| Formula | Symmetry | Case | Theory | Remark | Result |
|---|---|---|---|---|---|
| cleavage of the Ge–Si bond by aqueous NH2O⁻ in the GeH2(SiH3)-SiH3 cluster model of SiGe | - | explicit solvation by 3 extra waters, 1 molar etchant, direct channel, not via an adduct | LC-ωPBE-D3(BJ)/SMD//B3LYP-D4 | this method missed its lab check | Gibbs energy of the reactant complex relative to the separated reactants (25 °C) 29.8 kJ/mol; Gibbs energy of the intermediate relative to the separated reactants (with the bond broken and a new group on the center, 25 °C) 117.5 kJ/mol; Gibbs energy of the second transition state relative to the separated reactants (Ge-O forms and H transfer, 25 °C) 141.0 kJ/mol; Gibbs energy of the product complex relative to the separated reactants (25 °C) 37.2 kJ/mol |
| 4H-SiC(000-1) with single-bilayer steps and hydrogen passivation everywhere but the reaction site | - | reaction Al(CH3)3(g) → Al(CH3)2* + CH3* (dissociative adsorption) at two neighbouring atoms of a step's edge (bare Si and bare Si), slab model with a 2.62 nm² lateral cell | r²SCAN+rVV10 | not checked against measurements; a structure isn't fully relaxed; its electronic state is in doubt | adsorption energy before reaction (negative if bound) -1.52 eV; reaction energy (from the separated reactants to the product) -2.92 eV |
| cobalt disilicide | Fm-3m, no. 225 | random distribution of Ge on the Si sublattice, 18% of Si sites, equivalent to 12.1 per 100 total lattice sites | GGA-PBEsol | - | shortest distance from Ge to the nearest Ge 2.68 Å; shortest distance from Ge to the nearest Co 2.31 Å; shortest distance from Ge to the nearest Si 2.64 Å; shortest distance from Co to the nearest Co 3.68 Å; shortest distance from Co to the nearest Si 2.25 Å; shortest distance from Si to the nearest Si 2.60 Å |
| a free-standing (100) film of 8 cation layers cut from tetragonal (P42/nmc) HfO2 | - | indexed on a 3.6 × 3.6 × 5.2 Å cell, with 1 NH3 taken up on each face per 37 Å² cell | r²SCAN+rVV10 | not checked against measurements; it may have no barrier to the lower form; only metastable | surface energy (mean of both faces, relative to the crystal and free NH3 at 0 K) 1.22 J/m²; energy relative to the bulk monoclinic (P21/c) phase and free NH3 at 0 K 478.8 meV per cation; energy above the lowest structure found for this film 41 meV per cation |
| α-aluminium fluoride | R-3c, no. 167 | Sn substitutional on Al | r2SCAN meta-GGA | - | Bader charge of the Sn atom (defect charge +1) 2.92 e; Bader charge of the Sn atom (defect charge 0) 2.34 e; Bader charge of the Sn atom (defect charge -1) 1.72 e |
| Al3Sc | Pm-3m | Cl trapped at a vacancy of Sc, Cl next to 12 Al, including the vacancy's formation, Cl taken from Cl2 gas, removed Sc referred to the pure element | PBEsol on rescaled r²SCAN geometries | not checked against measurements | solution energy (without zero-point energy) 2.72 eV; solution energy (with zero-point energy from r2SCAN) 2.73 eV |
| gas-phase dissociative electron attachment e⁻ + CuCp(NH3) → CuCp⁻ + NH3 | - | - | PBE0-D3(BJ)//ωB97X-D3(BJ) | not checked against measurements; a structure keeps a stray imaginary mode | thermochemical threshold energy at 0 K 0.59 eV |
| dehydrated a-SiO2 (strained, exposed Si sites, 1.4 free OH nm⁻²) | - | Cl atom (in BCl2; bonded to B; one of 2 alike) of reacted BCl3 (split into BCl2 (on O) and Cl (on Si)), coverage = 0.69/nm2 | PBEsol ΔSCF on r²SCAN+rVV10 geometries | not checked against measurements; one small patch, and a learned potential made the glass; the surface is metastable, as it has a lower form; other products may be lower | core-level Cl 2p3/2 binding-energy shift (relative to Cl bonded to B in gaseous BCl3) -0.87 eV |
| gas-phase reaction CrCp2 + HF → CrCpF + CpH | - | - | transition-state theory on r²SCAN-D4//PBE0-D3(BJ) | not checked against measurements; the saddle lies below the separated products; a ground state's spin is unsure; the products need a change of spin; the barrier from the reactants' complex may be much higher | log10 of the rate per molecule in s⁻¹ under 100 Pa of the co-reactant (200 °C) -5.1; log10 of the rate per molecule in s⁻¹ under 100 Pa of the co-reactant (300 °C) -3.7; log10 of the rate per molecule in s⁻¹ under 100 Pa of the co-reactant (400 °C) -2.6 |
| gas-phase reaction IrF5 → IrF4 + F | - | - | a collision-limit estimate on CCSD(T)//PBE0-D3(BJ) with Lindemann falloff | not checked against measurements | log10 of an upper bound on the rate constant in s⁻¹ (300 °C, in 100 Pa of N2) -0.1 |
| amorphous form of InGaZnO4 | - | O atom (neighbours Ga at 1.90 Å (which has 4 O), In at 2.18 Å (5 O), In at 2.23 Å (6 O), In at 2.56 Å (6 O)), pristine structure from quench run 5, 1 eV line broadening, absolute energy scale set by the measured peak of ZnO | LAK with a full core hole on r²SCAN geometries | such values missed their lab check; a learned potential made the glass | onset of the O K-edge absorption (where the cross-section reaches 0.25 Mb) 531.98 eV; centroid of the O K-edge absorption (over 528 to 548 eV) 538.17 eV; peak energy of the O K-edge absorption (1st of 2 peaks) 533.3 eV; peak energy of the O K-edge absorption (2nd of 2 peaks) 538.9 eV |
| pristine NiAl(110) | - | C atom (bonded to 2 H, C and Al; one of 2 alike) of intact adsorbed AlEt3, coverage = 1.08/nm2 | PBEsol ΔSCF on r²SCAN+rVV10 geometries | not checked against measurements | core-level C 1s binding-energy shift (relative to C bonded to 2 H, C and Al in gaseous AlEt3, after adding the adsorbate-free surface's work function) -1.61 eV |
| the reaction Si3H8* + Br* → SiH3SiH2SiH2* + HBr* on Si-terminated TiSi(210) (axes b < c < a) | - | - | harmonic transition-state theory on rev-vdW-DF2 | this method missed its lab check on barriers; an adsorbate has partly split; a lower path, on which other bonds change too, may exist | log10 of the forward rate constant in s⁻¹ (200 °C, per site at unit coverages) -2.1; log10 of the forward rate constant in s⁻¹ (300 °C, per site at unit coverages) 0.6; log10 of the forward rate constant in s⁻¹ (400 °C, per site at unit coverages) 2.5; log10 of the backward rate constant in s⁻¹ (300 °C, per site at unit coverages) 8.4 |
| decomposition of SiHF* to SiH* + F* over silicon-terminated C54 TiSi2(111) with additional preadsorbed silicon (17.6 atoms/nm²) | - | slab area 1.36 × 10⁻¹⁴ cm² per cell | RPBE//rev-vdW-DF2 | the layer has a lower arrangement that the search missed; the surface itself rearranges; the layer rearranges into a lower form than its reference; the search may have missed a lower arrangement of the layer | energy of the transition state less that on the clean surface, both relative to the gas -0.16 eV |
| Si(100)-(2×1):F with one F on each dimer atom | - | etch step (*Si)2(*SiF)Si• + CHF3(g) → (*Si)2(*SiF)SiF + CHF2(g) (the dangling bond taking F from CHF3), periodic surface cell, 1.18 nm² in area | r²SCAN+rVV10 | this method missed its lab check on barriers; its electronic state is in doubt; semilocal DFT tends to lower or remove radicals' barriers | activation barrier (from the adsorbed state) 0.96 eV; transition-state energy (relative to the separated reactants) 0.63 eV; reverse barrier (from the adsorbed products) 1.25 eV; overall barrier (largest rise from any state to a later one, desorption included) 0.96 eV |
| freestanding Hf0.5Zr0.5O2 membrane with (001) faces and 8 cation layers, derived from the tetragonal P42/nmc polymorph | - | indexed using lattice parameters 3.6, 3.6 and 5.2 Å, Hf planes alternating with Zr planes, 2 exchange(s) of type O → 2 F per 26 Å² on each of the two surfaces | LDA on r²SCAN+rVV10 geometries | not checked against measurements | energy of the crystal that it was cut from relative to the bulk monoclinic (P21/c) phase 84.5 meV per cation |
| gaseous SiCpH2⁺ | - | singlet, cation of: (cyclopentadienyl)dihydridosilicon | ωB97X-D3(BJ) | - | Hirshfeld charge on the Si atom 0.55 e; Hirshfeld charge on the cyclopentadienyl ligand 0.48 e; Hirshfeld charge on each lone H on the central Si -0.01 e |
| bare (111)-oriented rhodium surface | - | O atom (in CHO2; bonded to C, and to Rh of the surface) of reacted HCOOH (split into CHO2 (on Rh) and H (on Rh)), coverage = 1.01/nm2 | r²SCAN+rVV10 | other products may be lower | bond length O-C 1.25 Å; bond length O-Rh (to the surface) 2.13 Å; height above the adsorbate-free surface's top heavy atom 2.1 Å |
| amorphous phase of In-Ga-Zn-O with 4:2:3 cation stoichiometry | - | O atom (bonded to 2 In and 1 Ga at 1.88 to 2.11 Å), pristine, quenched model 1 | LAK on r²SCAN geometries | such values missed their lab check; a learned potential made the glass | quadrupole coupling C_Q of ¹⁷O 3.92 MHz |
| reaction SiBr* + H* → HBr* + Si* on Si-terminated TaSi2(10-12) | - | - | RPBE//rev-vdW-DF2 | not checked against measurements | reaction energy (each species adsorbed separately) 1.21 eV |
| perovskite-structured BaZrO3 | - | (001) epilayer with -2% biaxial strain, sp. gr. I4/mcm, pseudocubic a ≤ b | GGA-PBEsol | the same calculation in PBEsol on the r2SCAN+rVV10 structure missed its lab check | optical permittivity along a 4.94; optical permittivity along b 4.94; optical permittivity along c 5.00 |
| gas-phase ion-pair formation e⁻ + AlMe2(OAc) → AlMe2⁺ + OAc⁻ + e⁻ | - | - | ωB97M-V//ωB97X-D3(BJ) | not checked against measurements | thermochemical threshold energy at 0 K 8.92 eV |
| random hcp Ru0.833W0.167 alloy | - | - | r2SCAN meta-GGA | - | lattice constant a 2.727 Å; lattice constant c 4.316 Å; mean Ru-Ru bond length 2.697 Å; mean Ru-W bond length 2.697 Å; mean W-W bond length 2.797 Å |
| free pair of neutral calcium and germanium atoms | - | lowest state identified, atoms colliding head-on, vs. initial relative kinetic energy | scalar-relativistic PBE0 | not checked against measurements | distance of closest approach (at 1 eV) 2.079 Å; distance of closest approach (at 3 eV) 1.888 Å; distance of closest approach (at 10 eV) 1.581 Å; distance of closest approach (at 30 eV) 1.304 Å; distance of closest approach (at 100 eV) 1.014 Å; distance of closest approach (at 300 eV) 0.751 Å |